First-principles data

low-temperature tetragonal Pr2NiO4
functional: r2SCAN+U
zz component of the Ni electric-field-gradient tensor in its principal axis system: 10.2 ×10²¹ V/m²
quadrupole asymmetry parameter for nickel: 0.09
unsigned quadrupole coupling constant (QCC) of Ni: 39.8 MHz
highest zero-field quadrupole resonance frequency of the Ni nuclei: 19.9 MHz

YPd5In2 (I4/mmm)
functional: r2SCAN
zz component of the Y electric-field-gradient tensor in its principal axis system: -0.69 ×10²¹ V/m²
quadrupole asymmetry parameter for yttrium: 0.00
zz component of the In electric-field-gradient tensor in its principal axis system: -6.21 ×10²¹ V/m²
quadrupole asymmetry parameter for indium: 0.00
unsigned quadrupole coupling constant (QCC) of In: 116 MHz
highest zero-field quadrupole resonance frequency of the In nuclei: 19.3 MHz

La3AlSe6 (Cmc2_1)
functional: r2SCAN+rVV10
zz component of the Al electric-field-gradient tensor in its principal axis system: 0.69 ×10²¹ V/m²
quadrupole asymmetry parameter for aluminum: 0.66
unsigned quadrupole coupling constant (QCC) of Al: 2.43 MHz
highest zero-field quadrupole resonance frequency of the Al nuclei: 0.680 MHz

HfCo4Si2 (P4_2/mnm)
functional: r2SCAN
zz component of the Hf electric-field-gradient tensor in its principal axis system: 10.2 ×10²¹ V/m²
quadrupole asymmetry parameter for hafnium: 0.11
unsigned quadrupole coupling constant (QCC) of Hf: 835 MHz
highest zero-field quadrupole resonance frequency of the Hf nuclei: 179 MHz
zz component of the Co electric-field-gradient tensor in its principal axis system: -1.71 ×10²¹ V/m²
quadrupole asymmetry parameter for cobalt: 0.04

CaPdAu (Imma)
functional: r2SCAN
zz component of the Ca electric-field-gradient tensor in its principal axis system: 0.10 ×10²¹ V/m²
quadrupole asymmetry parameter for calcium: 0.41
unsigned quadrupole coupling constant (QCC) of Ca: 0.099 MHz
highest zero-field quadrupole resonance frequency of the Ca nuclei: 0.021 MHz
zz component of the Pd electric-field-gradient tensor in its principal axis system: -11.3 ×10²¹ V/m²
quadrupole asymmetry parameter for palladium: 0.09

VFe4Ge (C2/m)
functional: r2SCAN
zz component of the V electric-field-gradient tensor in its principal axis system: 2.90 ×10²¹ V/m²
quadrupole asymmetry parameter for vanadium: 0.04
unsigned quadrupole coupling constant (QCC) of V: 3.65 MHz
highest zero-field quadrupole resonance frequency of the V nuclei: 0.782 MHz
zz component of the Ge electric-field-gradient tensor in its principal axis system: 4.91 ×10²¹ V/m²
quadrupole asymmetry parameter for germanium: 0.40

TaTe3 (Cmcm)
functional: r2SCAN+rVV10
zz component of the Ta electric-field-gradient tensor in its principal axis system: -3.59 ×10²¹ V/m²
quadrupole asymmetry parameter for tantalum: 0.18
unsigned quadrupole coupling constant (QCC) of Ta: 275 MHz
highest zero-field quadrupole resonance frequency of the Ta nuclei: 58.8 MHz

LaPtSi2 (Cmcm)
functional: r2SCAN
zz component of the La electric-field-gradient tensor in its principal axis system: 4.00 ×10²¹ V/m²
quadrupole asymmetry parameter for lanthanum: 0.15
unsigned quadrupole coupling constant (QCC) of La: 19.9 MHz
highest zero-field quadrupole resonance frequency of the La nuclei: 4.26 MHz

ZrTiN (C2/m)
functional: r2SCAN
zz component of the Zr electric-field-gradient tensor in its principal axis system: -0.76 ×10²¹ V/m²
quadrupole asymmetry parameter for zirconium: 0.56
unsigned quadrupole coupling constant (QCC) of Zr: 3.25 MHz
highest zero-field quadrupole resonance frequency of the Zr nuclei: 0.926 MHz
zz component of the Ti electric-field-gradient tensor in its principal axis system: 0.51 ×10²¹ V/m²
quadrupole asymmetry parameter for titanium: 0.99

η-Ti4Ni2O
functional: r2SCAN
zz component of the Ni electric-field-gradient tensor in its principal axis system: -1.34 ×10²¹ V/m²
quadrupole asymmetry parameter for nickel: 0.00
unsigned quadrupole coupling constant (QCC) of Ni: 5.26 MHz
highest zero-field quadrupole resonance frequency of the Ni nuclei: 2.63 MHz
zz component of the O electric-field-gradient tensor in its principal axis system: 0.32 ×10²¹ V/m²
quadrupole asymmetry parameter for oxygen: 0.00

GdRu2Ge2 (I4/mmm)
functional: r2SCAN
zz component of the Gd electric-field-gradient tensor in its principal axis system: -19.0 ×10²¹ V/m²
quadrupole asymmetry parameter for gadolinium: 0.00
unsigned quadrupole coupling constant (QCC) of Gd: 585 MHz
highest zero-field quadrupole resonance frequency of the Gd nuclei: 292 MHz
zz component of the Ru electric-field-gradient tensor in its principal axis system: 4.44 ×10²¹ V/m²
quadrupole asymmetry parameter for ruthenium: 0.00

MnAl (Pmma)
functional: r2SCAN
zz component of the Mn electric-field-gradient tensor in its principal axis system: -1.53 ×10²¹ V/m²
quadrupole asymmetry parameter for manganese: 0.32
unsigned quadrupole coupling constant (QCC) of Mn: 12.2 MHz
highest zero-field quadrupole resonance frequency of the Mn nuclei: 3.59 MHz
zz component of the Al electric-field-gradient tensor in its principal axis system: 0.33 ×10²¹ V/m²
quadrupole asymmetry parameter for aluminum: 0.90

Cs7SbH2Br2 (Imm2)
functional: r2SCAN+rVV10
zz component of the Sb electric-field-gradient tensor in its principal axis system: 3.06 ×10²¹ V/m²
quadrupole asymmetry parameter for antimony: 0.19
unsigned quadrupole coupling constant (QCC) of Sb: 40.2 MHz
highest zero-field quadrupole resonance frequency of the Sb nuclei: 12.0 MHz
zz component of the H electric-field-gradient tensor in its principal axis system: 0.094 ×10²¹ V/m²
quadrupole asymmetry parameter for hydrogen: 0.25

Sc4Co3Al16 (P4/mmm)
functional: r2SCAN
zz component of the Sc electric-field-gradient tensor in its principal axis system: 1.09 ×10²¹ V/m²
quadrupole asymmetry parameter for scandium: 0.71
unsigned quadrupole coupling constant (QCC) of Sc: 5.80 MHz
highest zero-field quadrupole resonance frequency of the Sc nuclei: 1.18 MHz

Ba2Pd4AgBi3 (P-4m2)
functional: r2SCAN+rVV10
zz component of the Ba electric-field-gradient tensor in its principal axis system: 1.26 ×10²¹ V/m²
quadrupole asymmetry parameter for barium: 0.38
unsigned quadrupole coupling constant (QCC) of Ba: 7.16 MHz
highest zero-field quadrupole resonance frequency of the Ba nuclei: 3.67 MHz
zz component of the Ag electric-field-gradient tensor in its principal axis system: 6.71 ×10²¹ V/m²
quadrupole asymmetry parameter for silver: 0.00

LiSrYS3 (C2/m)
functional: r2SCAN
zz component of the Li electric-field-gradient tensor in its principal axis system: -0.127 ×10²¹ V/m²
quadrupole asymmetry parameter for lithium: 0.22
unsigned quadrupole coupling constant (QCC) of Li: 0.123 MHz
highest zero-field quadrupole resonance frequency of the Li nuclei: 0.062 MHz
zz component of the Sr electric-field-gradient tensor in its principal axis system: 3.28 ×10²¹ V/m²
quadrupole asymmetry parameter for strontium: 0.03

YCo4Ge (Cmmm)
functional: r2SCAN
zz component of the Y electric-field-gradient tensor in its principal axis system: -9.13 ×10²¹ V/m²
quadrupole asymmetry parameter for yttrium: 0.82
zz component of the Ge electric-field-gradient tensor in its principal axis system: 1.30 ×10²¹ V/m²
quadrupole asymmetry parameter for germanium: 0.93
unsigned quadrupole coupling constant (QCC) of Ge: 6.15 MHz
highest zero-field quadrupole resonance frequency of the Ge nuclei: 0.950 MHz

ordered YSe1.75S0.25 (P1)
functional: r2SCAN
zz component of the S electric-field-gradient tensor in its principal axis system: -3.25 ×10²¹ V/m²
quadrupole asymmetry parameter for sulfur: 0.42
unsigned quadrupole coupling constant (QCC) of S: 5.45 MHz
highest zero-field quadrupole resonance frequency of the S nuclei: 2.80 MHz

ordered Sr0.5Ca0.5Zn (Pmc2_1)
functional: r2SCAN
zz component of the Sr electric-field-gradient tensor in its principal axis system: -4.24 ×10²¹ V/m²
quadrupole asymmetry parameter for strontium: 0.71
unsigned quadrupole coupling constant (QCC) of Sr: 31.3 MHz
highest zero-field quadrupole resonance frequency of the Sr nuclei: 4.99 MHz
zz component of the Ca electric-field-gradient tensor in its principal axis system: 2.12 ×10²¹ V/m²
quadrupole asymmetry parameter for calcium: 0.82

BaAg2Zn3 (Cmcm)
functional: r2SCAN
zz component of the Ba electric-field-gradient tensor in its principal axis system: -5.59 ×10²¹ V/m²
quadrupole asymmetry parameter for barium: 0.30
unsigned quadrupole coupling constant (QCC) of Ba: 31.9 MHz
highest zero-field quadrupole resonance frequency of the Ba nuclei: 16.2 MHz
zz component of the Ag electric-field-gradient tensor in its principal axis system: -4.69 ×10²¹ V/m²
quadrupole asymmetry parameter for silver: 0.60

TiAgIn2 (P4/mmm)
functional: r2SCAN
zz component of the In electric-field-gradient tensor in its principal axis system: -0.87 ×10²¹ V/m²
quadrupole asymmetry parameter for indium: 0.12
unsigned quadrupole coupling constant (QCC) of In: 16.3 MHz
highest zero-field quadrupole resonance frequency of the In nuclei: 2.72 MHz

InVCl2F (P4/mmm)
functional: r2SCAN+U
zz component of the F electric-field-gradient tensor in its principal axis system: 9.12 ×10²¹ V/m²
quadrupole asymmetry parameter for fluorine: 0.00

Ti3Rh4Sn (Pmma)
functional: r2SCAN
zz component of the Sn electric-field-gradient tensor in its principal axis system: -1.95 ×10²¹ V/m²
quadrupole asymmetry parameter for tin: 0.82

Cr3C2 (R-3c)
functional: r2SCAN
zz component of the Cr electric-field-gradient tensor in its principal axis system: -3.95 ×10²¹ V/m²
quadrupole asymmetry parameter for chromium: 0.82
unsigned quadrupole coupling constant (QCC) of Cr: 14.3 MHz
highest zero-field quadrupole resonance frequency of the Cr nuclei: 7.93 MHz
zz component of the C electric-field-gradient tensor in its principal axis system: -0.68 ×10²¹ V/m²
quadrupole asymmetry parameter for carbon: 0.68

MgZrAu (P-62m)
functional: r2SCAN
zz component of the Mg electric-field-gradient tensor in its principal axis system: 0.22 ×10²¹ V/m²
quadrupole asymmetry parameter for magnesium: 0.19
unsigned quadrupole coupling constant (QCC) of Mg: 1.07 MHz
highest zero-field quadrupole resonance frequency of the Mg nuclei: 0.320 MHz
zz component of the Zr electric-field-gradient tensor in its principal axis system: 5.62 ×10²¹ V/m²
quadrupole asymmetry parameter for zirconium: 0.81

ZnGeF4 (C2/c)
functional: r2SCAN+rVV10
zz component of the Zn electric-field-gradient tensor in its principal axis system: -5.31 ×10²¹ V/m²
quadrupole asymmetry parameter for zinc: 0.59
unsigned quadrupole coupling constant (QCC) of Zn: 15.7 MHz
highest zero-field quadrupole resonance frequency of the Zn nuclei: 4.43 MHz
zz component of the Ge electric-field-gradient tensor in its principal axis system: -9.47 ×10²¹ V/m²
quadrupole asymmetry parameter for germanium: 0.90

CaIn2CrF6 (Pmmn)
functional: r2SCAN+U
zz component of the Ca electric-field-gradient tensor in its principal axis system: -1.40 ×10²¹ V/m²
quadrupole asymmetry parameter for calcium: 0.65
unsigned quadrupole coupling constant (QCC) of Ca: 1.38 MHz
highest zero-field quadrupole resonance frequency of the Ca nuclei: 0.283 MHz
zz component of the In electric-field-gradient tensor in its principal axis system: -10.4 ×10²¹ V/m²
quadrupole asymmetry parameter for indium: 0.12

LaIrAuGe2 (P4/nmm)
functional: r2SCAN
zz component of the La electric-field-gradient tensor in its principal axis system: 4.43 ×10²¹ V/m²
quadrupole asymmetry parameter for lanthanum: 0.00
unsigned quadrupole coupling constant (QCC) of La: 22.0 MHz
highest zero-field quadrupole resonance frequency of the La nuclei: 4.72 MHz

Li6CaCl8 (Fm-3m)
functional: r2SCAN
zz component of the Li electric-field-gradient tensor in its principal axis system: -0.023 ×10²¹ V/m²
quadrupole asymmetry parameter for lithium: 0.89
unsigned quadrupole coupling constant (QCC) of Li: 0.022 MHz
highest zero-field quadrupole resonance frequency of the Li nuclei: 0.013 MHz
zz component of the Ca electric-field-gradient tensor in its principal axis system: 0.00 ×10²¹ V/m²

AcZnPuO6 (P312)
functional: r2SCAN+U
zz component of the O electric-field-gradient tensor in its principal axis system: 4.39 ×10²¹ V/m²
quadrupole asymmetry parameter for oxygen: 0.65
unsigned quadrupole coupling constant (QCC) of O: 2.72 MHz
highest zero-field quadrupole resonance frequency of the O nuclei: 0.762 MHz

C18H14Cl2CoN4 (Pc)
functional: r2SCAN+rVV10
zz component of the Co electric-field-gradient tensor in its principal axis system: -5.45 ×10²¹ V/m²
quadrupole asymmetry parameter for cobalt: 0.59
unsigned quadrupole coupling constant (QCC) of Co: 55.4 MHz
highest zero-field quadrupole resonance frequency of the Co nuclei: 11.4 MHz

Rb2FeCrF6 (I4/mmm)
functional: r2SCAN+U
zz component of the Cr electric-field-gradient tensor in its principal axis system: -4.04 ×10²¹ V/m²
quadrupole asymmetry parameter for chromium: 0.00
unsigned quadrupole coupling constant (QCC) of Cr: 14.6 MHz
highest zero-field quadrupole resonance frequency of the Cr nuclei: 7.32 MHz